| Crystal | Symmetry | Case | Theory | Shortest As–N interatomic distance [angstrom] | Spring constant for stretching between arsenic and the closest nitrogen atom [eV/Å²] | Shortest As–Al interatomic distance [angstrom] | Spring constant for stretching between arsenic and the closest aluminum atom [eV/Å²] | Distance between As and its 2nd closest neighboring Al atom [angstrom] | k<sub>stretch</sub>(As–Al) for the 2nd closest Al atom to As [eV/Å²] |
|---|---|---|---|---|---|---|---|---|---|
| wurtzite AlN | P63mc | interstitial As, neutral, 1 unpaired electron | r2SCAN meta-GGA | 1.80 | 25.4 | 2.23 | 15.8 | 2.25 | 13.5 |